Formula; Case; Method; Remark; Gibbs free energy of TS2 (2 H transfers) relative to the separated reactants at 25 °C [kJ/mol]
acid hydrolysis of the Ge-Ge bond of GeH(OH)2-GeH3 with H3O⁺ in aqueous solution (germanium cluster model); 1 M etchant, +3 explicit H2O, direct reaction, no adduct formed; ωB97M-V/SMD//B3LYP-D4; "this method missed its lab check; in ωB97M-V/SMD it lies below a neighboring minimum, so is no barrier from that side; probably too high, as the hydronium must stay beside the bond"; 175.7